Calculated properties

compound  system  functional  remark  result
H substituting for one Si atom at a depth of 2.5 Å in Si-terminated tetragonal WSi2(112)  H sits at the side of the vacancy, whose formation is included  BEEF-vdW on rescaled rev-vdW-DF2 geometries  the same calculation in rev-vdW-DF2 missed its lab check on pure metals  substitution energy (H taken from gaseous ½ H2, Si returned to solid Si) 1.94 eV; impurity segregation energy, E(this site) − E(same site type 4.4 Å deep) -0.51 eV
single Ni-for-Ru substitution in the uppermost atomic plane of Ru(10-10)  -  r²SCAN+rVV10 on rescaled rev-vdW-DF2 geometries  the same calculation in rev-vdW-DF2 missed its lab check on pure metals  Ni-for-Ru replacement energy (reference states: ferromagnetic solid for Ni, elemental solid for Ru) -0.28 eV; impurity segregation energy, E(this site) − E(same site type 4.6 Å deep) -0.67 eV
Sb in place of one Rh atom 5.2 Å below the Rh(110) surface  -  BEEF-vdW on rescaled rev-vdW-DF2 geometries  the same calculation in rev-vdW-DF2 missed its lab check on pure metals  formation energy of substitutional Sb at the Rh site relative to SbH3(g) − 3/2 H2(g) and Rh(s) -1.87 eV
Ti antisite (Si site, 2.6 Å below the surface) in Si/Ti-terminated Ti5Si3(0001)  -  BEEF-vdW on rescaled rev-vdW-DF2 geometries  the same calculation in rev-vdW-DF2 missed its lab check on pure metals  Ti_Si defect formation energy with chemical potentials from solid Ti and solid Si 2.71 eV; impurity segregation energy, E(this site) − E(same site type 5.1 Å deep) -0.32 eV
Sn in place of one Co atom 3.8 Å below the Si-terminated CoSi2(111) surface  -  BEEF-vdW on rescaled rev-vdW-DF2 geometries  the same calculation in rev-vdW-DF2 missed its lab check on pure metals; the thin clean slab is slightly more stable with its upper planes slid; metastable, as a structure with a displaced host atom lies lower  substitution energy (Sn taken from solid α-Sn, Co returned to ferromagnetic solid Co) 3.92 eV
C substituted for one Ta atom 0.9 Å beneath the N-terminated (10-11) surface of ε-TaN  C relaxes off the site  r²SCAN+rVV10 on rescaled rev-vdW-DF2 geometries  the same calculation in rev-vdW-DF2 missed its lab check on pure metals; a host atom moved far off its site  formation energy of substitutional C at the Ta site with respect to CH4(g) − 2 H2(g) and Ta(s) 4.55 eV; impurity segregation energy, E(this site) − E(same site type 3.3 Å deep) -2.54 eV
Sb-substituted ZrSi2(021) (Si-terminated, one Si → Sb, site depth 0.4 Å)  axes c < a < b  rev-vdW-DF2  this method missed its lab check on pure metals  formation energy of substitutional Sb at the Si site relative to SbH3(g) − 3/2 H2(g) and Si(s) -2.41 eV; impurity segregation energy, E(this site) − E(same site type 5.3 Å deep) -1.47 eV
one phosphorus atom incorporated on the nickel sublattice of NiAl at 4.3 Å below the aluminum-terminated (100) face  -  rev-vdW-DF2  this method missed its lab check on pure metals; the clean slab may be magnetic  substitution energy of P for Ni (P referenced to gas-phase PH3 minus 3/2 H2, Ni to ferromagnetic bulk Ni) 1.95 eV
Al-terminated θ-CuAl2(001) surface with one Al atom at 2.3 Å depth replaced by Mo  -  RPBE on rescaled rev-vdW-DF2 geometries  the same calculation in rev-vdW-DF2 missed its lab check on pure metals  Mo_Al defect formation energy with chemical potentials from solid Mo and solid Al 0.92 eV; impurity segregation energy, E(this site) − E(same site type 4.7 Å deep) 0.24 eV
substitutional Sb at a top-layer Si site of Ni/Si-terminated NiSi(111)  axes b < a < c  BEEF-vdW on rescaled rev-vdW-DF2 geometries  the same calculation in rev-vdW-DF2 missed its lab check on pure metals  formation energy of substitutional Sb at the Si site relative to SbH3(g) − 3/2 H2(g) and Si(s) -2.02 eV; impurity segregation energy, E(this site) − E(same site type 4.9 Å deep) -2.09 eV
stepped Ir(211) with one top-plane Ir atom replaced by Al  -  r²SCAN+rVV10 on rescaled rev-vdW-DF2 geometries  the same calculation in rev-vdW-DF2 missed its lab check on pure metals  Al_Ir defect formation energy with chemical potentials from solid Al and solid Ir -2.36 eV; impurity segregation energy, E(this site) − E(same site type 4.6 Å deep) -0.92 eV
one Pd atom filling a single Mo vacancy 3.1 Å beneath the Si-terminated (112) facet of tetragonal-phase MoSi2  -  RPBE on rescaled rev-vdW-DF2 geometries  the same calculation in rev-vdW-DF2 missed its lab check on pure metals  Pd_Mo defect formation energy with chemical potentials from solid Pd and solid Mo 1.19 eV; impurity segregation energy, E(this site) − E(same site type 5.0 Å deep) -0.50 eV
P substituting for one Ti atom 4.5 Å beneath the Si-terminated (021) surface of C49-TiSi2  axes a < c < b, P relaxes off the site  RPBE on rescaled rev-vdW-DF2 geometries  the same calculation in rev-vdW-DF2 missed its lab check on pure metals; the real surface would probably be partly covered by its own adatoms; metastable, as a structure with a displaced host atom lies over 1 eV lower  formation energy of substitutional P at the Ti site relative to PH3(g) − 3/2 H2(g) and Ti(s) 4.51 eV
substitutional Ni at a lattice site 4.0 Å below the stepped Mo(321) surface  -  BEEF-vdW on rescaled rev-vdW-DF2 geometries  the same calculation in rev-vdW-DF2 missed its lab check on pure metals  Ni-for-Mo replacement energy (reference states: ferromagnetic solid for Ni, elemental solid for Mo) 0.82 eV
Br-substituted IrSi(011) (Si-terminated, one Si → Br, site depth 4.5 Å)  axes b < a < c  RPBE on rescaled rev-vdW-DF2 geometries  the same calculation in rev-vdW-DF2 missed its lab check on pure metals; a whole plane shifted sideways, so it may depend on the slab's size  substitution energy of Br for Si (Br referenced to gas-phase HBr minus ½ H2, Si to solid Si) 4.44 eV
Al3Sc(111) slab with one C atom substituted at the Sc site 2.6 Å below its Al/Sc-terminated surface  C relaxes off the site  r²SCAN+rVV10 on rescaled rev-vdW-DF2 geometries  the same calculation in rev-vdW-DF2 missed its lab check on pure metals  formation energy of substitutional C at the Sc site with respect to CH4(g) − 2 H2(g) and Sc(s) 4.50 eV; impurity segregation energy, E(this site) − E(same site type 4.9 Å deep) -0.43 eV